Computed values

With scalar-relativistic PBE0, we obtain for an isolated system of one neutral nitrogen atom and one neutral tin atom (lowest electronic state found, relative to the separate atoms) (remark: not checked against measurements) an interaction energy (1 Å apart) of 57.61 eV, an interaction energy (1.1 Å apart) of 35.36 eV, an interaction energy (1.2 Å apart) of 20.62 eV, an interaction energy (1.3 Å apart) of 11.01 eV, an interaction energy (1.4 Å apart) of 4.902 eV and an interaction energy (1.5 Å apart) of 1.177 eV. Calculations on the O(i) defect in bixbyite In2O3 (charge -1, spin 1/2, about C1 symmetry, nucleus: In with 7 O at 2.18 to 2.43 Å, 2.43 Å from the atom with the most spin) with r2SCAN on HSE06 geometries (remark: this charge is never the stable one) yield a quadrupole coupling eQVzz/h of ¹¹⁵In of 121 MHz and a net spin on the atom (in its Voronoi cell) of -0.003 electrons. With rev-vdW-DF2, we obtain for the reaction BH2OC(CH3)(CHC(CH3)(O))* → BHOC(CH3)(CHC(CH3)(O))* + H* on Ir(111) (remark: the barrier may be far too high, as the path may not begin at the reactant's lowest pose; an earlier saddle may be higher) a B-H distance in the transition state (breaking bond) of 2.05 Å, a magnitude of the transition state's imaginary frequency (rigid slab) of 323 cm-1, a net Bader charge on the adsorbate in the transition state of -0.13 e and a zero-point correction to the forward barrier of -0.04 eV. With DFT-r2SCAN, we obtain for a substrate-free layer, 0.78 nm thick, parallel to the (111) plane of RuAl [Pm-3m] (9 atomic layers, both faces Al-terminated, with 6.5 N atoms/nm² adsorbed in an ordered layer on the top face, 300 K, current along [10-1]) (remark: not checked against measurements; the adsorbed layer is unstable against desorbing as molecules) a ballistic conductance per width (Fermi level shifted by -0.2 eV) of 5.80 G₀/nm, a ballistic conductance per width (Fermi level shifted by -0.1 eV) of 5.14 G₀/nm, a ballistic conductance per width (Fermi level shifted by +0.1 eV) of 4.33 G₀/nm and a ballistic conductance per width (Fermi level shifted by +0.2 eV) of 4.77 G₀/nm. Calculations on the reaction TiCl3* → TiCl2* + Cl* on Al-terminated Al3Ti(110) with harmonic transition-state theory on rev-vdW-DF2 (remark: this method missed its lab check on barriers) yield a log10 of the forward rate constant in s⁻¹ (200 °C) of 9.0, a log10 of the forward rate constant in s⁻¹ (300 °C) of 9.6, a log10 of the forward rate constant in s⁻¹ (400 °C) of 10.1 and a log10 of the backward rate constant in s⁻¹ (300 °C, per site at unit coverages) of 11.6. Calculations on the gas-phase dissociation RhCp(C4H6) → Rh(C4H6) + Cp (ligand: butadiene) with B2GP-PLYP-D3(BJ)//ωB97X-D3(BJ) (remark: not checked against measurements) yield a bond dissociation energy at 0 K of 4.82 eV. With RPBE//rev-vdW-DF2, we obtain for the reaction MoH2Cp2(g) + 4/3 (CH3)2NNH2(g) → Mo(s) + 2 cyclo[CH2CH2CH2CHCH](g) + 4/3 CH3NCH2(g) + 2/3 N2(g) (remark: this method missed its lab check, putting depositions too far uphill) an electronic reaction energy of -2.10 eV, a reaction free energy with each gas at 1 bar (200 °C) of -3.48 eV, a reaction free energy with each gas at 1 bar (300 °C) of -3.77 eV and a reaction free energy with each gas at 1 bar (400 °C) of -4.05 eV. Calculations on an O vacancy near the interface of nitrided SiO2 on the polar faces of 4H-SiC (3.0 Å into the amorphous SiO2 from interface 1, the Si face, (0001), of 4H-SiC against nitrided SiO2, at a site bonded to 2 Si) with DFT-HSE06 (remark: one site in one model) yield a net spin moment (charge state +2) of 0.00 μB and a shortest distance across the vacancy, Si-Si (charge state +2) of 3.75 Å. With DFT-r2SCAN, we obtain for an O atom (bonded to 2 In and 2 Zn; 3.17 Å from the defect) at an O vacancy holding one H (charge +1; as H on metal; the missing O was bonded to 2 In and 2 Zn; nearest metals Zn at 1.8 Å, Zn at 1.9 Å, In at 2.2 Å, In at 2.6 Å and Ga at 3.4 Å) in amorphous In-Ga-Zn oxide (In:Ga:Zn = 2:1:2) (remark: not checked against measurements; a learned potential made the glass; without the cell's charged background, about 0.2 eV higher per unit of positive charge; with the core hole its sign may differ) an initial-state O 1s binding-energy shift (relative to its element's mean in the defect-free film) of 0.13 eV and an initial-state O 1s binding-energy shift (relative to the same atom without the defect) of 0.18 eV. Calculations on OH adsorbed on Si0.5Ge0.5(100), with OH on each dimer's Si and H on its Ge, on alternate sides of the row (coverage 0.82 per nm², intact) with r2SCAN+rVV10 (remark: not checked against measurements; one random arrangement of the alloy; a bond of the surface opens) yield an adsorption energy (negative if bound) of -3.14 eV. With r2SCAN molecular dynamics, we obtain for one impact of a neutral 5 eV Ar atom on C(0001) (graphite) (incident at 60° from the normal, on a line that passes 1.74 Å from C at the top and 1.03 Å from C at the top, slab at 0 K, depths below the host's highest atom, negative above it) (remark: the total energy wasn't well conserved; one trajectory, not a mean) a kinetic energy of the slab (at 88.4 fs) of 0.56 eV, a kinetic energy of the slab (at 119.6 fs) of 0.61 eV, a kinetic energy of the slab (at 135.2 fs) of 0.48 eV, a kinetic energy of the slab (at 150.7 fs) of 0.48 eV, a kinetic energy of the slab (at 181.9 fs) of 0.77 eV and a kinetic energy of the slab (at 223.5 fs) of 0.93 eV. Calculations on tris(dimethylamino)silane adsorbed on a full inhibitor layer of (dimethylamino)trimethylsilane (bound by SiMe3(NMe2) → SiC5H14N* + ½ H2; 1.9 per nm²), less one molecule per cell, on clean ruthenium (0001) surface (1.57 nm² cell) with transition-state theory on optB88-vdW//r2SCAN+rVV10 (remark: not checked against measurements; with estimated vibrations) yield a Arrhenius activation energy of molecular desorption (250 °C) of 1.51 eV, a log10 of the rate constant of molecular desorption in s⁻¹ (150 °C) of 3.0, a log10 of the rate constant of molecular desorption in s⁻¹ (250 °C) of 6.5 and a log10 of the rate constant of molecular desorption in s⁻¹ (350 °C) of 8.8.